Simulation summary

We ran DFT (r2SCAN) on InLa$_4$NSn in Cmcm and found that its average interband ε₂ between 800 and 2500 nm is 26. When Nb$_4$Ni$_4$P$_4$V in I4/m is calculated with DFT (r2SCAN), the average interband ε₂ between 800 and 2500 nm is 42.